Simulation summary

crystal & system & theory & remark & result \\
\hline
CH$_{3}$N(CH$_{3}$)CHCH$_{2}$* → N(CH$_{3}$)$_{2}$* + CH$_{2}$CH* on Al-terminated NiAl(100) & - & harmonic transition-state theory on r²SCAN+rVV10//rev-vdW-DF2 & the same calculation in rev-vdW-DF2 missed its lab check on barriers & log10 of the forward rate constant in s⁻¹ (200 °C) 4.1; log10 of the forward rate constant in s⁻¹ (300 °C) 5.9; log10 of the forward rate constant in s⁻¹ (400 °C) 7.2; log10 of the backward rate constant in s⁻¹ (300 °C, per site at unit coverages) -0.4; log10 of the reaction probability per collision from the gas (300 °C) 0.0 \\
MoO$_{2}$Br$_{2}$* dissociation to MoO$_{2}$Br* + Br* on B/Mo(321) with 16.2 B atoms/nm² & slab area 1.11 × 10⁻¹⁴ cm² per cell & harmonic transition-state theory on RPBE//rev-vdW-DF2 & it may split as it lands; the search may have missed a lower arrangement of the layer; may be too fast, as any rise to the separated fragments isn't counted & log10 of the forward rate constant in s⁻¹ (200 °C) 4.8; log10 of the forward rate constant in s⁻¹ (300 °C) 6.2; log10 of the forward rate constant in s⁻¹ (400 °C) 7.1 \\
CH$_{3}$CH$_{2}$OH* → CH$_{3}$CHOH* + H* step on rhodium(111) carrying 2.5 preadsorbed N,N'-dimethylacetamidinate (Me-amd) ligands per nm² & 1.57 nm² cell, Me-amd: N,N'-dimethylacetamidinate & harmonic transition-state theory on rev-vdW-DF2 & this method missed its lab check on clean surfaces' barriers & log10 of the forward rate constant in s⁻¹ (200 °C) 5.4; log10 of the forward rate constant in s⁻¹ (300 °C) 6.6; log10 of the forward rate constant in s⁻¹ (400 °C) 7.5; log10 of the backward rate constant in s⁻¹ (300 °C, per site at unit coverages) 6.8 \\
the reaction Si2Cl6* → SiCl2SiCl3* + Cl* on Si-terminated tetragonal MoSi2(112) precovered with 6.5 Cl per nm² & 1.24 nm² cell & harmonic transition-state theory on RPBE//rev-vdW-DF2 & the surface itself rearranges; the saddle has no imaginary mode on a rigid slab; the layer rearranges into a higher form than its reference, and a lower one may exist; may include a further rebuilding of the surface; the barrier may be too low, as DFT didn't follow the whole path; may be too fast, as any rise to the separated fragments isn't counted; the reactant is unbound in this method, so this means little & log10 of the forward rate constant in s⁻¹ (200 °C) -12.9; log10 of the forward rate constant in s⁻¹ (300 °C) -8.4; log10 of the forward rate constant in s⁻¹ (400 °C) -5.2 \\
step cyclo[C(CF$_{3}$)CHC(CF$_{3}$)OSiHO]* → SiHOC(CF$_{3}$)(CHC(CF$_{3}$)(O))* on the Ir(111) slab & - & harmonic transition-state theory on optB88-vdW//rev-vdW-DF2 & the same calculation in rev-vdW-DF2 missed its lab check on barriers & log10 of the forward rate constant in s⁻¹ (200 °C) 4.5; log10 of the forward rate constant in s⁻¹ (300 °C) 5.9; log10 of the forward rate constant in s⁻¹ (400 °C) 7.0; log10 of the backward rate constant in s⁻¹ (300 °C) 10.6 \\
reaction Si$_{2}$H$_{6}$* + Br* -> SiH$_{3}$SiH$_{2}$* + HBr* on silicon-terminated NbSi$_{2}$(10$\bar{1}$2) precovered with 6.5 Br/nm² & slab area 1.53 × 10⁻¹⁴ cm² per cell & harmonic transition-state theory on rev-vdW-DF2 & this method missed its lab check on clean surfaces' barriers; the surface itself rearranges; an adsorbed state may be short-lived; the barrier may be too high, as the path starts above the reactants' lowest state; the layer rearranges into a higher form than its reference, and a lower one may exist & log10 of the forward rate constant in s⁻¹ (200 °C, per site at unit coverages) -9.1; log10 of the forward rate constant in s⁻¹ (300 °C, per site at unit coverages) -5.5; log10 of the forward rate constant in s⁻¹ (400 °C, per site at unit coverages) -3.0 \\
the reaction Si2H6* → 2 SiH3* on Ni-terminated δ-Ni2Si(100) (axes b < a < c) precovered with 5.7 Cl per nm² & 1.05 nm² cell & harmonic transition-state theory on RPBE//rev-vdW-DF2 & the layer rearranges into a higher form than its reference, and a lower one may exist; it may split as it lands; a lower path, on which other bonds change too, may exist & log10 of the forward rate constant in s⁻¹ (200 °C) -3.1; log10 of the forward rate constant in s⁻¹ (300 °C) -0.4; log10 of the forward rate constant in s⁻¹ (400 °C) 1.4 \\
reaction Ni(CH$_{2}$CHCH$_{2}$)$_{2}$* + H* -> Ni(CH$_{2}$CHCH$_{2}$)* + CH$_{3}$CHCH$_{2}$* on silicon-terminated NiSi$_{2}$(111) precovered with 7.8 H/nm² & slab area 1.15 × 10⁻¹⁴ cm² per cell & harmonic transition-state theory on r²SCAN+rVV10//rev-vdW-DF2 & the same calculation in rev-vdW-DF2 missed its lab check on clean surfaces' barriers; the layer rearranges into a higher form than its reference, and a lower one may exist; the barrier may be too low, as DFT didn't follow the whole path; DFT didn't follow the whole path; may be too fast, as any rise to the separated fragments isn't counted & log10 of the forward rate constant in s⁻¹ (200 °C, per site at unit coverages) 8.4; log10 of the forward rate constant in s⁻¹ (300 °C, per site at unit coverages) 9.4; log10 of the forward rate constant in s⁻¹ (400 °C, per site at unit coverages) 10.1 \\